{"formula": "C-type Sc₂O₃", "case": "nitrogen–zirconium complex (N_O–Zr_Sc), charge 0, on the Sc site with 6 O at 2.08 to 2.16 Å, atom: N with 1 Zr at 2.02 Å and 3 Sc at 2.08 to 2.16 Å, part of the defect", "xc": "PBEsol ΔSCF on r²SCAN geometries", "remark": "such values missed their lab check", "N 1s core-level shift with respect to N_O in the -1 charge state [eV]": 0.59}
{"formula": "alpha-quartz SiO₂", "case": "gallium–hydrogen complex (Ga_Si–Hᵢ), in its lowest form at each charge", "xc": "DD-r²SCAN", "remark": "not checked against measurements", "defect relaxation volume in charge state +1 at E_F = E_VBM [Å³]": 8.3, "relaxation volume of the defect with charge +1, electron chemical potential at the CBM [Å³]": 29.0}
{"formula": "zinc-blende ZnS", "case": "sodium–hydrogen complex (Na_Zn–Hᵢ), charge 0, atom: Zn with 4 S at 2.28 to 2.40 Å and 1 Na at 2.84 Å, 2.8 Å from the defect", "xc": "HSE06 ΔSCF on r²SCAN geometries", "remark": "such values missed their lab check, which had only other elements", "Zn 2p binding energy shift with respect to the pristine bulk [eV]": 0.03}
{"formula": "monoclinic ZrO2", "sg": "P21/c", "case": "Al on Zr's site next to C on O's site, charge +2, spin 1/2, on the O site with 3 Zr at a mean 2.09 Å, about C1 symmetry, nucleus: O with 1 Al at 1.88 Å and 3 Zr at 2.19 to 2.30 Å, 2.72 Å from the atom with the most spin", "xc": "HSE06 hybrid DFT", "isotropic ¹⁷O HFCC [MHz]": -8.08, "¹⁷O dipolar hyperfine coupling T (A∥ = a_iso + 2T) [MHz]": -2.23, "net unpaired spin inside the atomic Voronoi polyhedron [electrons]": 0.014, "l = 0 projected spin population in the atom's PAW sphere [electrons]": 0.001, "atomic p spin population ρ_p (PAW sphere) [electrons]": 0.009}
{"formula": "otherwise H-covered Ge(110)", "case": "band of the Ge-H stretch of GeH bonded to three Ge (2 modes per cell) at the reacting site after the step SiH4(g) → SiH3* + H* (at two bonded surface atoms (bare Ge and bare Ge)), 1.4 nm² cell", "xc": "r²SCAN+rVV10", "remark": "not checked against measurements; the product may have lower forms", "out-of-plane IR intensity per cell [km/mol]": 25}
{"formula": "rhombohedral AlF₃", "case": "silver interstitial", "xc": "r2SCAN meta-GGA", "remark": "the guest may have taken a host atom's site", "r_min(Ag–F), charge state q = -1 [Å]": 2.40}
{"formula": "amorphous In-Ga oxide (In:Ga = 1:2)", "case": "O atom (bonded to 1 In and 2 Ga at 1.84 to 2.22 Å), defect-free, quenched sample 8", "xc": "r²SCAN with semicore states", "remark": "such values missed their lab check; a learned potential made the glass", "NQCC C_Q for ¹⁷O [MHz]": 4.52}
{"formula": "dissociation of adsorbed CH₃OH into adsorbed CH₃ and OH on Si/Ti-terminated C54-TiSi₂(131) (axis setting a < b < c)", "xc": "RPBE//rev-vdW-DF2", "remark": "not checked against measurements", "reaction energy with each species adsorbed separately [eV]": -1.12}